potassium lithium cadmium sulfide KLiCdS<sub>2</sub> (space group P3m1, No. 156) by PBEsol -> hole mass (harmonic mean over directions) 0.639 m_e, shear modulus (Hill average) 20.76 GPa, Young's modulus (Hill average) 52.34 GPa, elastic constant C11 67.79 GPa, elastic constant C12 25.77 GPa
Ti-Au compound TiAu<sub>4</sub> (space group I4/m, No. 87), -0.75% uniaxial strain along [100] by HSE06 -> computed band gap 0.00 eV
Si3Ge7 (space group R3m), -2% biaxial strain in the (0001) plane by r²SCAN -> volume 21.2 Å³/atom
CdHfO3 (space group R-3) by PET-OMAD-S (machine-learned potential) (remark: without LO-TO splitting) -> highest zone-center phonon 635 cm-1